First-principles data

Calculations on the initial uptake of Hf(NO3)4 after the inhibitor aniline (100 Pa; a layer with a one-molecule gap in each cell wherever it stays) on clean Cu(111) compared with amorphous SiO2 with an OH density of 4.1 nm⁻² (precursor at 10 Pa) with transition-state theory on optB88-vdW//r2SCAN+rVV10 (no better than guessing on published processes) (remark: r2SCAN+rVV10 missed its lab check on sticking probabilities; first steps on ideal surfaces, not a film's selectivity; one patch of a glass that a learned potential made; the limits are for a further step that takes 1 s or no time; the slab has a lower form; this approach missed its lab check on selectivity; uptake on Cu(111) is rough) yield a lower estimate of log10 of the relative uptake rate, Cu(111) vs. SiO2, at T = 150 °C of 0.0 and an upper bound for the uptake rate on Cu(111) relative to that on SiO2, as log10, at 150 °C of 1.5.